Simulation summary

Task: estimate the PET-OMat-S (machine-learned potential) result for tetragonal Cu2Al3 in I4/mmm.
Answer: lowest optical phonon at the zone centre (negative if imaginary) 69.61 cm⁻¹